Computed values

According to r2SCAN, FeNi2 [Immm, orthorhombic] has an elastic constant (C44) of 145 GPa, an elastic constant (C55) of 57.0 GPa and an elastic constant (C66) of 138 GPa.
At the HSE06 level, RbAg2TaS4 [Ama2, orthorhombic] shows a computed band gap of 3.04 eV.
According to HSE06, CaNiIO6 [P312, trigonal] has a computed band gap of 2.20 eV.
At the HSE06 level, Fr3PdH5 [P4/mbm, tetragonal] shows a computed least direct gap of 3.08 eV, a computed band gap with spin-orbit coupling of 2.81 eV and a computed least direct gap with spin-orbit coupling of 2.98 eV.
At the r²SCAN+rVV10 shifted to the HSE06 gap level, La2ZrSe5 [Pnma, orthorhombic] shows a computed onset above band gap of 0.43 eV, an onset of direct absorption at 10 per μm of 2.50 eV, a direct absorption at 589 nm of 5.4 per μm and an efficiency of an ideal solar cell 0.5 μm thick by direct absorption of 19.7 %.
At the r2SCAN level, TmFe2B2 [I4/mmm, tetragonal] shows a site moments without 4f moments (Tm) of -0.06 μB, a site moments without 4f moments (Fe) of 1.85 μB and a site moments without 4f moments (B) of -0.14 μB.
According to r2SCAN, Li2MgBr4 [Cmmm, orthorhombic] has an elastic constant (C44) of 16.3 GPa, an elastic constant (C55) of 10.5 GPa and an elastic constant (C66) of 15.6 GPa.
At the r²SCAN+rVV10 level, HfVSe4 [C2/m, monoclinic] shows a nearest neighbours (V–Se) of 2.53 Å and a nearest neighbours (Hf–Se) of 2.63 Å.
According to r²SCAN+rVV10, C19H16O2 [P-1, triclinic] has an electron mass (at 11° from c) of 2.4 m_e, an electron mass (at 21° from the normal to the ac plane) of 9.6 m_e and an electron mass (at 19° from a) of 10 m_e.
According to r2SCAN, YMgCu2 [Amm2] has a permittivity at 633 nm (ε1) of -12 and a permittivity at 633 nm (ε2) of 14.
According to r2SCAN, NH4NaLi2(SO4)2 [C2, monoclinic] has an electrons per atom (filled shells, O 2p) of 5.0 and a band centre from the valence band top (filled shells, O 2p) of -2.68 eV.
At the r2SCAN level, La17Al4Si9N33 [F-43m, cubic] shows a formation energy of -1.59 eV/atom.
According to r2SCAN, Ba2Ni2Ge2N [C2/m, monoclinic] has an interband ε2 (3 eV) of 7.7 and an interband ε2 (5 eV) of 6.3.
At the r²SCAN+rVV10 level, TlAlBr4 [P2/c, monoclinic] shows a field gradient Vzz (Al) of -0.32 ×10²¹ V/m², a field gradient's asymmetry (Al) of 0.24, a quadrupole coupling size (Al) of 1.12 MHz and a highest NQR line (Al) of 0.333 MHz.
According to r²SCAN+rVV10, HgCd3Te4 [P-43m] has an elastic constant (C11) of 53.2 GPa, an elastic constant (C12) of 37.6 GPa and an elastic constant (C44) of 19.5 GPa.
At the r2SCAN level, Hf3As [C2/c, monoclinic] shows a mean Bader basin volume (Hf) of 18.7 Å³ and a mean Bader basin volume (As) of 23.5 Å³.
According to r2SCAN, Sc4Os7Ge6 [Im-3m, cubic] has a volume of 15.8 Å³/atom.
At the r2SCAN level, LaYPd4Sn2 [R-3m, rhombohedral] shows a width of hyperbolic range of 0.00 eV and a mean interband ε2 from 800 to 2500 nm of 19.
At the r²SCAN+rVV10 level, C6H2CdN2O4 [P21/c, monoclinic] shows a mean Bader charge (Cd) of 1.38 e, a mean Bader charge (C) of 0.98 e, a mean Bader charge (O) of -1.25 e, a mean Bader charge (N) of -1.30 e and a mean Bader charge (H) of 0.16 e.
At the r2SCAN level, Fe2Co5AlB2 [P4/mbm] shows a states at the Fermi level of 0.29 per eV per atom.
According to r2SCAN, Mg9Cu2Al3Si7 [P-6, hexagonal] has a unscreened plasma energy of free electrons of 3.10 eV, a least unscreened plasma energy over polarisations of 1.37 eV, a lowest plasmon of 15.11 eV, a sunlight absorbed by an opaque piece of 46 %, a daylight through a 10 nm film of 15 % and a width of hyperbolic range of 0.45 eV.
According to r²SCAN+U, CoBO3 [P-1, triclinic] has a formation energy of -1.82 eV/atom.
At the r2SCAN level, Li16Ta2ON8 [R-3, rhombohedral] shows a mean Bader basin volume (Li) of 3.1 Å³, a mean Bader basin volume (Ta) of 12.4 Å³, a mean Bader basin volume (O) of 18.9 Å³ and a mean Bader basin volume (N) of 20.6 Å³.
According to r2SCAN, Mg6AuAl2 [P-62m, hexagonal] (remark: metallic, and in good metals electrons carry most of the heat) has a bulk over shear modulus of 2.00, a longitudinal sound speed of 4.98 km/s, a transverse sound speed of 2.73 km/s, a mean sound speed of 3.04 km/s, a Debye temperature of 334 K and a minimum lattice thermal conductivity of 0.79 W/(m K).